{"compound": "Ga₃Ir₄La₂Sc", "space_group": "P-4m2", "method": "r2SCAN meta-GGA", "optical dielectric constant (real part, 633 nm)": 4.7, "imaginary part of the dielectric function at 633 nm": 19}
{"compound": "Ni₄Si₂Zr", "space_group": "P4₂/mnm", "method": "r2SCAN meta-GGA", "optical dielectric constant (real part, 633 nm)": -6.7, "imaginary part of the dielectric function at 633 nm": 16}
{"compound": "La₄Pd₁₂Si", "space_group": "Im-3m", "method": "r2SCAN meta-GGA", "optical dielectric constant (real part, 633 nm)": 9.5, "imaginary part of the dielectric function at 633 nm": 14}
{"compound": "Ag₂Au₄Ba₃", "space_group": "C2/m", "method": "r2SCAN meta-GGA", "optical dielectric constant (real part, 633 nm)": -3.5, "imaginary part of the dielectric function at 633 nm": 13}